Simulation summary

According to HSE06 (partly with r2SCAN force constants) + T-matrix and Boltzmann transport, a Pb-for-C substitution (Pb_C) in zinc-blende SiC (charge state +3, 3 unpaired electrons, free-carrier scattering neglected, defect concentration 1 × 10²⁰ cm⁻³) (remark: the same calculation in r2SCAN missed its lab check on dopants that give free carriers; the defect's scattering is probably a little low; leaves out scattering by the defect's spin or reorientation; from a small supercell, whose images affect the defect strongly) has a 200 K lattice thermal conductivity of 171 W/m·K, a 400 K lattice thermal conductivity of 131 W/m·K and a 600 K lattice thermal conductivity of 103 W/m·K.
At the HSE06 (partly with r2SCAN force constants) + T-matrix and Boltzmann transport level, a Ni-for-In substitution (Ni_In) in c-In2O3 (indium site with S6 site symmetry, charge -1, 2 unpaired electrons, no scattering by free carriers, 1e20 defects per cm³) (remark: the same calculation in r2SCAN missed its lab check on dopants that give free carriers; the defect's scattering is probably a little low; leaves out scattering by the defect's spin or reorientation) shows a 200 K lattice thermal conductivity of 20.8 W/m·K, a 400 K lattice thermal conductivity of 9.02 W/m·K and a 600 K lattice thermal conductivity of 6.08 W/m·K.
At the r2SCAN + T-matrix and Boltzmann transport level, Fe in an interstitial position (Fe_i) in cubic BAs [F-43m, no. 216] (charge state +1, 3 unpaired electrons, free-carrier scattering neglected, defect concentration 1 × 10²⁰ cm⁻³) (remark: this method missed its lab check on dopants that give free carriers; leaves out scattering by the defect's spin or reorientation; rough, as its electronic state depends on the k-points) shows a 200 K lattice thermal conductivity of 198 W/m·K, a 400 K lattice thermal conductivity of 113 W/m·K and a 600 K lattice thermal conductivity of 87.7 W/m·K.
At the r2SCAN + T-matrix and Boltzmann transport level, a Pd-for-Mg substitution (Pd_Mg) in MgO [Fm-3m, no. 225] (q = +2, defect density 1×10²⁰ cm⁻³, without phonon-carrier scattering) (remark: this method missed its lab check on dopants that give free carriers; the defect's scattering is probably a little low) shows a 200 K lattice thermal conductivity of 57.7 W/m·K, a 400 K lattice thermal conductivity of 30.8 W/m·K and a 600 K lattice thermal conductivity of 20.6 W/m·K.
At the r2SCAN + T-matrix and Boltzmann transport level, H in an interstitial position (H_i) in GaSb-I (q = +1, defect density 1×10²⁰ cm⁻³, without phonon-carrier scattering) (remark: this method missed its lab check on dopants that give free carriers; the defect's scattering is probably a little low; rough, as an atom is too loosely held to be harmonic) shows a 200 K lattice thermal conductivity of 37.3 W/m·K, a 400 K lattice thermal conductivity of 19.6 W/m·K and a 600 K lattice thermal conductivity of 12.9 W/m·K.
According to r2SCAN + T-matrix and Boltzmann transport, La on Ga's site in wurtzite GaN [P63mc] (charge +1, 1 unpaired electron, no free-carrier scattering, 1e20 defects/cm³, averaged over directions) (remark: this method missed its lab check on dopants that give free carriers; the defect's scattering is probably a little low; leaves out scattering by the defect's spin or reorientation; rough, as its electronic state depends on the k-points; sensitive to a small gap between the defect's levels) has a 200 K lattice thermal conductivity of 85.1 W/m·K, a 400 K lattice thermal conductivity of 58.2 W/m·K and a 600 K lattice thermal conductivity of 45.9 W/m·K.
At the HSE06 (partly with r2SCAN force constants) + T-matrix and Boltzmann transport level, a Ta-for-Al substitution (Ta_Al) in alpha-Al2O3 [R-3c, no. 167] (neutral charge state, spin moment 2 μB, defect density 1×10²⁰ cm⁻³, orientationally averaged) (remark: the same calculation in r2SCAN missed its lab check; leaves out scattering by the defect's spin or reorientation; may not be converged in the phonon mesh; the force constants are rough) shows a 200 K lattice thermal conductivity of 35.3 W/m·K, a 400 K lattice thermal conductivity of 18.4 W/m·K and a 600 K lattice thermal conductivity of 13.0 W/m·K.
At the r2SCAN + T-matrix and Boltzmann transport level, a Rh-for-Ge substitution (Rh_Ge) in zinc-blende Ge0.5Si0.5 (ordered model, charge q = 0, spin moment 1 μB per defect, n_def = 1×10²⁰ cm⁻³) (remark: this method missed its lab check; leaves out scattering by the defect's spin or reorientation; rough, as its electronic state depends on the k-points; the real, disordered material conducts heat much less well) shows a 200 K lattice thermal conductivity of 39.7 W/m·K, a 400 K lattice thermal conductivity of 27.0 W/m·K and a 600 K lattice thermal conductivity of 21.5 W/m·K.